Simulation summary

compound  symmetry  system  functional  workfunction [eV]
TiNbN2 (10-10) surface  P63/mmc, no. 194  -  r²SCAN  3.44
Ti5CS4 (01-15) surface  R-3m, no. 166  -  r²SCAN  3.45
Co2OsGe4 (103) surface  I41/a, no. 88  spin-unpolarized  r²SCAN  4.75
BaLaPd2O4  P4/mmm  (001) surface  r²SCAN  1.18